With DFT (r2SCAN), we obtain for the calcium gallium arsenide CaGa2As2 (space group R-3m) a theoretical band gap E_g of 0.2 eV.

With DFT (r2SCAN), we obtain for the Y-Ir-Au compound Y2IrAu (space group Fm-3m) an imaginary part of the interband dielectric function at 3 eV of 9.8 and an imaginary part of the interband dielectric function at 5 eV of 11.